First-principles data

We ran r²SCAN + Landauer transport on the cobalt-containing Σ = 3 (111)[1-10] symmetrical tilt (coherent twin) boundary in face-centred cubic Ir (substitutional at Ir site, 5.21 solute atoms/nm²) (remark: this method missed its lab check on pure metals' clean boundaries; what a magnetic solute adds depends strongly on the functional; may not be converged) and found that its specific resistance of one spin channel alone (spin up) is 0.972 fΩ m² and its specific resistance of one spin channel alone (spin down) is 0.478 fΩ m².
When the Al(iPr-amd)I2 fragment adsorbed on Al-terminated Ni₂Al₃(10-11) (iPr-amd: N,N'-diisopropylacetamidinate) is calculated with detailed balance with unit sticking on rev-vdW-DF2 (remark: this method missed its lab check on binding energies; some starts fell apart, so it may be short-lived), the log10 of the desorption rate constant in s⁻¹ (200 °C) is -2.2, the log10 of the desorption rate constant in s⁻¹ (300 °C) is 1.7 and the log10 of the desorption rate constant in s⁻¹ (400 °C) is 4.5.
We ran RPBE//rev-vdW-DF2 on the reaction Ti(cyclo[CCHCHCHCH])* → Ti* + cyclo[CCHCHCHCH]* on Al-terminated γ-TiAl(110) precovered with 15.3 Al per nm² (simulation cell of 1.37 nm² in the surface plane) (remark: the surface itself rearranges; the layer rearranges into a higher form than its reference, and a lower one may exist; the barrier may be far too high, as the path may not begin at the reactant's lowest pose; only an estimate, as no saddle converged) and found that its activation barrier from the adsorbed reactant is 2.08 eV.
We ran HSE06 ΔSCF on r²SCAN+rVV10 geometries on a surface Zn atom (bonded to 3 O, and to Cl of the adsorbate; level with the adsorbate-free surface's top heavy atom; one of 3 alike) beside the adsorbed product of the step SiCl3* → SiCl2* + Cl* (earlier: Si2Cl6 dissociates at its bond to SiCl3; SiCl3 = trichlorosilyl) on ZnO(10-10) (wurtzite, clean surface) (coverage = 0.75/nm2) (remark: its lab check passed, but had no case like this; the product may have lower forms) and found that its core-level Zn 2p3/2 binding-energy shift (relative to the substrate's own line) is 0.23 eV.